Calculated properties

formula & symmetry & method & remark & result \\
\hline
rhombohedral intermetallic Gd$_2$Co$_3$Zn$_{14}$ & R$\bar{3}$m & r²SCAN & - & max. atomic-sphere spin moment m$_s$ 7.15 μB \\
orthorhombic intermetallic La$_5$NiZn$_2$ & Pbam & r²SCAN & - & main component V$_{zz}$ of the EFG tensor at Ni 18.2 ×10²¹ V/m²; asymmetry parameter η of the Ni EFG tensor 0.16; magnitude of the Ni quadrupole coupling constant 71.4 MHz; position of the highest-frequency peak in the nickel NQR spectrum 35.8 MHz; main component V$_{zz}$ of the EFG tensor at Zn 3.06 ×10²¹ V/m²; asymmetry parameter η of the Zn EFG tensor 0.02 \\
orthorhombic BiOF & Pnma & r2SCAN+rVV10 shifted to the HSE06 gap & - & direct absorption onset at α = 1 μm⁻¹ 4.67 eV; calculated E$_{onset}$ − E$_g$ 0.09 eV; direct absorption onset at α = 10 μm⁻¹ 5.00 eV; direct contribution to the absorption coefficient at 589 nm 0.00 per μm; ideal PCE at 0.5 μm absorber thickness (direct transitions only) 0.0 % \\
rhombohedral Rb$_3$Tb$_3$TeS$_8$ & R$\bar{3}$m & HSE & 4f levels left out & calculated bandgap 2.5 eV \\
cubic Na$_6$HgCl$_8$ (sodium mercury chloride) & Fm$\bar{3}$m & r²SCAN & - & main component V$_{zz}$ of the EFG tensor at Na 0.088 ×10²¹ V/m²; asymmetry parameter η of the Na EFG tensor 0.21; magnitude of the Na quadrupole coupling constant 0.222 MHz; position of the highest-frequency peak in the sodium NQR spectrum 0.112 MHz; main component V$_{zz}$ of the EFG tensor at Hg 0.00 ×10²¹ V/m² \\
tetragonal Zr$_2$Cu$_2$GeSiP$_2$ & P$\bar{4}$m2 & r²SCAN & - & average net Bader charge per Zr atom 1.64 e; average net Bader charge per Cu atom 0.17 e; average net Bader charge per Ge atom -0.71 e; average net Bader charge per Si atom -0.48 e; average net Bader charge per P atom -1.21 e \\
tetragonal Mg$_{14}$ZnVO$_{16}$ (magnesium zinc vanadium oxide) & P4/mmm & r2SCAN+U & - & average Bader volume of Mg 4.5 Å^3; average Bader volume of Zn 8.5 Å^3; average Bader volume of V 9.3 Å^3; average Bader volume of O 13.7 Å^3 \\
rhombohedral intermetallic Ag$_6$Zn & R$\bar{3}$m & r²SCAN & - & imaginary part of the interband dielectric function at 0.5 eV 25; imaginary part of the interband dielectric function at 0.75 eV 13; imaginary part of the interband dielectric function at 1 eV 5.3; imaginary part of the interband dielectric function at 1.25 eV 2.6; imaginary part of the interband dielectric function at 1.5 eV 1.6; imaginary part of the interband dielectric function at 2 eV 0.74 \\